Si6Ge5Sn (P-4m2), As substituting for Ge (site 3 of 3), 1 in 20 by r2SCAN+SOC (remark: doubtful: it includes the strain energy of another functional's geometry) → energy of substitution 0.4 eV